{"formula": "BeAuVO4", "sg": "I-4", "xc": "r2SCAN+D3(BJ)", "volume [Å³ per atom]": 12.8}
{"formula": "MgZnTe2", "sg": "I-42d", "case": "-1% biaxial strain in the (110) plane", "xc": "HSEsol+SOC", "volume [Å³ per atom]": 30.1}
{"formula": "Hg4ZnS3Se2", "sg": "R3m", "xc": "DFT (PBEsol)", "volume [Å³ per atom]": 25.4}
{"formula": "Hf2CP", "sg": "P63/mmc", "xc": "r2SCAN meta-GGA", "volume [Å³ per atom]": 15.2}
{"formula": "Mo2Ru3Ag2Rh", "sg": "Amm2", "xc": "PET-OMat-S (machine-learned potential)", "volume [Å³ per atom]": 15.1}
{"formula": "NbRhNi4", "sg": "F-43m", "xc": "HISS", "volume [Å³ per atom]": 11.7}
{"formula": "Hf₅Cd", "sg": "P4/mmm", "case": "+2% uniaxial strain along [100]", "xc": "r2SCAN meta-GGA", "volume [Å³ per atom]": 22.2}
{"formula": "YAsV2O8", "sg": "I-4m2", "xc": "DFT-LDA", "volume [Å³ per atom]": 12.2}
{"formula": "In₂Si₂S₃O₃", "sg": "P1", "case": "+2% uniaxial strain along [001]", "xc": "DFT (PBEsol)", "volume [Å³ per atom]": 17.3}
{"formula": "BaIr", "sg": "P6₃/mmc", "xc": "PET-OMAD-S (machine-learned potential)", "volume [Å³ per atom]": 29.2}
{"formula": "Sr₂PdPtBi₂", "sg": "Pc", "xc": "r2SCAN meta-GGA", "volume [Å³ per atom]": 28.7}
{"formula": "Ni2AuSn2", "sg": "P3m1", "xc": "HSE06 hybrid DFT", "volume [Å³ per atom]": 16.8}